First-principles data

DD-RSH-CAM run on rhombohedral Bi2Se3 (R-3m, rhombohedral), Ga replacing Bi finished: distance between Ga and its nearest neighbor Se in the 0 charge state = 2.46 Å, Δr(Ga) from the lattice site, q = 0 = 0.54 Å
HSE06 run on ordered Mg0.125Zn0.875Se (F-43m, cubic), Ga replacing Zn, an ordered alloy, on the 24g site with 4 Se neighbours at a mean 2.46 Å finished: distance between Ga and its nearest neighbor Se in the +1 charge state = 2.42 Å, Δr(Ga) from the lattice site, q = +1 = 0.00 Å